OsSb2 in Pnnm, +2% uniaxial strain along [100], other dimensions held / HSE06@PBE / computed lowest direct bandgap 1.170 eV
K2Br3 in R-3c, at 8 GPa / PBE / computed bandgap 0.00 eV
Li2Sn2O5 in Ccc2 / PBE / computed lowest direct bandgap 1.775 eV
HfMnB in P-62m / optB88-vdW / E_form -0.57 eV/atom
InGaSb2 in F-43m / PBE (remark: doubtful: it includes the strain energy of another functional's geometry) / energy difference ΔE with respect to the P-4m2 ordered configuration 5.220 meV atom⁻¹
anti-rutile dititanium nitride, -1% (001) biaxial strain / SCAN / density of states N(E) averaged over approximately E_F ± 0.2 eV 0.457 states/eV per atom
HfNbO4 in Pc / PBEsol / average nearest-neighbor distance at the 7-coordinate Nb site 2.096 angstrom
tetragonal zirconia / WC / computed bandgap 3.93 eV; vs expt.: band gap 5.8 eV (tetragonal)